Simulation summary

Crystal	Theory	Remark	Result
monolayer SnS on Mo(110)	r²SCAN+rVV10 with HSE06 band edges	the sheet didn't stay whole; this method failed a lab check: a barrier's change between two contacts, against spectra	n-type barrier height 0.701 eV; p-type barrier height 1.437 eV
Os on Cd2SeTe(001)	r²SCAN with HSE06 band edges	this method failed a lab check: a barrier's change between two contacts on one III–V crystal; this method failed a lab check: a barrier's change between two nitrides or other such compounds on Si or Ge	n-type barrier height 0.13 eV; p-type barrier height 0.97 eV
monoclinic TiO (20-1)/hexagonal InGaO<sub>3</sub> (10-10) interface	r²SCAN+rVV10 with HSE06 band edges	this method failed a lab check: a barrier's change between two metals on one substrate	n-type barrier height -0.21 eV; p-type barrier height 3.51 eV
trigonal NiTe<sub>2</sub> (0001)/tetragonal Sr<sub>2</sub>TiO<sub>4</sub> (001) interface	r²SCAN+rVV10 with HSE06 band edges	this method failed a lab check: a barrier's change between two metals on one substrate	n-type barrier height 2.22 eV; p-type barrier height 1.31 eV
cubic PdAs<sub>2</sub> (110)/orthorhombic ScAlN<sub>2</sub> (010) [wurtzite (10-10)] interface	r²SCAN+rVV10 with HSE06 band edges	this method failed a lab check: a barrier's change between two metals on one substrate	n-type barrier height 1.84 eV; p-type barrier height 2.37 eV
amorphous Ta0.7Ga0.3O2.2 on Si	r²SCAN with hybrid band edges	a learned potential made the glass; this method failed its lab check	ΔE<sub>c</sub> (Ta<sub>0.7</sub>Ga<sub>0.3</sub>O<sub>2.2</sub> relative to Si) 0.828 eV; ΔE<sub>v</sub> (Si relative to Ta<sub>0.7</sub>Ga<sub>0.3</sub>O<sub>2.2</sub>) 4.109 eV
Pd (001) bonded to HfO<sub>2</sub> (001) (baddeleyite type)	r²SCAN+rVV10 with HSE06 band edges	-	n-type barrier height 2.27 eV
hexagonal Lu (0001)/InSe (0001) [P-6m2] interface	r²SCAN+rVV10 with HSE06 band edges	this method failed a lab check: a barrier's change between two metals on one substrate	n-type barrier height 0.79 eV; p-type barrier height 0.31 eV
Cu(001) on Sr-ended SrSnO3(010) (orthorhombic perovskite structure)	r²SCAN+rVV10 with HSE06 band edges	-	n-type barrier height 0.57 eV
orthorhombic FeAl<sub>6</sub> (100)/orthorhombic YF<sub>3</sub> (010) interface	r²SCAN+rVV10 with HSE06 band edges	this method failed a lab check: a barrier's change between two metals on one substrate	n-type barrier height 2.39 eV; p-type barrier height 7.92 eV
orthorhombic ScSi (001)/orthorhombic AlGaN<sub>2</sub> (010) [wurtzite (10-10)] interface	r²SCAN+rVV10 with HSE06 band edges	this method failed a lab check: a barrier's change between two metals on one substrate	n-type barrier height 1.65 eV; p-type barrier height 2.74 eV
Pb deposited on c-BN (110)	r²SCAN with HSE06 band edges	this method failed its lab check	n-type barrier height 1.97 eV; p-type barrier height 3.81 eV
PdGa<sub>5</sub> deposited on AlAs (110)	r²SCAN with HSE06 band edges	this method failed its lab check	n-type barrier height 1.01 eV; p-type barrier height 0.98 eV
VSb<sub>2</sub> deposited on GaN (000-1)	r²SCAN with HSE06 band edges	this method failed its lab check	n-type barrier height 0.50 eV; p-type barrier height 2.65 eV
LaRh<sub>2</sub> deposited on AlSb (110)	r²SCAN with HSE06 band edges	this method failed its lab check	n-type barrier height 0.89 eV; p-type barrier height 0.68 eV
Ta deposited on F-terminated diamond (001)	r²SCAN with HSE06 band edges	this method failed its lab check	n-type barrier height 1.21 eV; p-type barrier height 4.09 eV
orthorhombic MoGe<sub>2</sub> (100)/hexagonal BN (0001) interface	r²SCAN+rVV10 with HSE06 band edges	this method failed a lab check: a barrier's change between two metals on one substrate	n-type barrier height 3.34 eV; p-type barrier height 2.17 eV
IrTe<sub>2</sub> deposited on Si (110)	r²SCAN with HSE06 band edges	this method failed its lab check	n-type barrier height 0.80 eV; p-type barrier height 0.32 eV
TaSi<sub>2</sub> deposited on ZnO (0001)	r²SCAN with HSE06 band edges	this method failed its lab check	n-type barrier height -0.52 eV; p-type barrier height 3.02 eV
Fm-3m NdSb(100) on R3m MoS2(0001)	r²SCAN+rVV10 with HSE06 band edges	this method failed a lab check: a barrier's change between two metals on one substrate; 4f levels left out	n-type barrier height 0.30 eV; p-type barrier height 1.11 eV
Zr2Ag on SiGe(001)	r²SCAN with HSE06 band edges	this method failed its lab check	n-type barrier height 0.74 eV; p-type barrier height 0.30 eV
In (101) bonded to rutile-structured ZnF<sub>2</sub> (110)	r²SCAN+rVV10 with HSE06 band edges	-	n-type barrier height 0.81 eV
interface between amorphous BeSiO<sub>3</sub> and GaN	r²SCAN with hybrid band edges	a learned potential made the glass; this method failed a lab check: barrier for electrons	ΔE<sub>c</sub> (BeSiO<sub>3</sub> relative to GaN) 4.298 eV
La<sub>3</sub>S<sub>4</sub> deposited on InAlAs<sub>2</sub> (001)	r²SCAN with HSE06 band edges	this method failed its lab check	n-type barrier height 0.19 eV; p-type barrier height 1.17 eV